Simulation summary

Crystal & Symmetry & System & Method & Remark & Substitution energy E$_{sub}$ [eV] \\
\hline
TiTa$_2$V$_3$C$_3$ & No. 156 & Fe$_{\mathrm{V}}$ (site 1 of 3), 1/12 substitution & rMS-RPBEl & doubtful: it includes the strain energy of another functional's geometry & 1.14 \\
Mg$_2$LaPt$_2$ & No. 139 & Co$_{\mathrm{Pt}}$, 1/10 substitution & r²SCAN & - & 3.03 \\